[RPBE] alpha-quartz silica (P3221, #154) (remark: doubtful: it includes the strain energy of another functional's geometry): energy relative to the P41212 phase = 16.78 meV/atom
[r2SCAN] alpha-quartz germanium dioxide (remark: doubtful: it includes the strain energy of another functional's geometry): energy relative to the P41212 phase = -13.88 meV/atom
[PBE] tetragonal stannous fluoride (P41212, #92), started as P212121: energy relative to the P41212 phase = 0.00 meV/atom
[r2SCAN] TeO2 (P212121) (remark: doubtful: it includes the strain energy of another functional's geometry): energy relative to the P41212 phase = -1.02 meV/atom
[r2SCAN] hexagonal carbon dioxide (P6422, #181): energy relative to the P41212 phase = 260.8 meV/atom